{"compound": "MoSeS", "space_group": "P-3m1", "system": "-1.6% biaxial strain in the (0001) plane", "method": "GFN1-xTB (tight binding)", "remark": "doubtful: it relaxed to a cell whose proportions differ from the given one's by over 8%", "CBM effective mass [m₀]": 0.82}
{"compound": "Lu2GaAlO6", "space_group": "R3", "method": "GGA-PBEsol", "CBM effective mass [m₀]": 0.36}
{"compound": "WTe2", "system": "nanosheet, εxx = +3%, other strain components zero, x ∥ shortest lattice vector", "method": "GGA-PBE", "CBM effective mass [m₀]": 0.29}
{"compound": "Ca2ZrHfO6", "space_group": "R3m", "method": "SCAN", "CBM effective mass [m₀]": 0.47}
{"compound": "LaLuTa2O8", "space_group": "C2", "method": "r²SCAN+rVV10", "remark": "doubtful", "CBM effective mass [m₀]": 1.53}
{"compound": "BaSrMn2O6", "space_group": "P-6m2", "system": "under uniaxial strain of -1.2% in the [1-100] direction", "method": "GGA-PBE", "remark": "not the ground state; doubtful: the gap is so narrow that the bands may be inverted", "CBM effective mass [m₀]": 0.83}
{"compound": "polar orthorhombic HfO2", "space_group": "Pca21", "system": "+1.6% [010] uniaxial strain, lateral dimensions fixed", "method": "GGA-PBEsol", "CBM effective mass [m₀]": 1.79}
{"compound": "K2MoO4", "space_group": "Fd-3m", "method": "GGA-PBE", "remark": "doubtful", "CBM effective mass [m₀]": 4.36}
{"compound": "calcite-type InBO3", "space_group": "R-3c", "method": "LDA", "CBM effective mass [m₀]": 0.45}
{"compound": "Cd5HgS5Se", "space_group": "P3m1", "system": "at 0.5 GPa", "method": "r²SCAN+rVV10", "CBM effective mass [m₀]": 0.12}
{"compound": "KBiZr2O6", "space_group": "Amm2", "method": "GGA-PBE", "CBM effective mass [m₀]": 1.07}
{"compound": "NaMg4LaSb4", "space_group": "P2/m", "method": "LDA", "CBM effective mass [m₀]": 0.32}
{"compound": "GaAl4P5", "space_group": "Cm", "method": "r²SCAN", "remark": "doubtful", "CBM effective mass [m₀]": 0.33}
{"compound": "ordered GeSe0.5Te0.5", "system": "nanosheet, +1% in-plane uniaxial strain perpendicular to the shortest lattice vector", "method": "rev-vdW-DF2", "CBM effective mass [m₀]": 0.37}
{"compound": "YAlO3", "space_group": "R32", "method": "GGA-PBE", "CBM effective mass [m₀]": 0.48}
{"compound": "BaSrHfPbO6", "space_group": "Pmm2", "method": "r²SCAN", "remark": "doubtful", "CBM effective mass [m₀]": 0.30}
{"compound": "ScIn3O6", "space_group": "R3", "system": "+1.6% equibiaxial strain in (0001)", "method": "GGA-PBE", "CBM effective mass [m₀]": 0.26}
{"compound": "ZrSnS4", "system": "nanosheet, under an in-plane biaxial strain of +0.5%", "method": "GGA-PBEsol", "remark": "doubtful: the gap is so narrow that the bands may be inverted", "CBM effective mass [m₀]": 0.38}
{"compound": "MgGeNP", "space_group": "P3m1", "system": "-1% uniaxial strain along [11-20]", "method": "GGA-PBEsol", "CBM effective mass [m₀]": 0.30}
{"compound": "GeSiO4", "space_group": "F-43m", "method": "r²SCAN", "CBM effective mass [m₀]": 0.50}
{"compound": "Y3InGa3AlN8", "space_group": "Pm", "system": "+3% uniaxial strain along [001], other dimensions held", "method": "GGA-PBE", "CBM effective mass [m₀]": 0.22}
{"compound": "Ga3NSe3", "space_group": "P-62m", "system": "pressurized to 3 GPa", "method": "vdW-DF-cx", "CBM effective mass [m₀]": 0.42}
{"compound": "AlTaO4", "space_group": "Cmc21", "method": "r²SCAN", "remark": "doubtful", "CBM effective mass [m₀]": 2.09}
{"compound": "NaSnFBr2", "space_group": "P4/mmm", "method": "GGA-PBE", "CBM effective mass [m₀]": 0.51}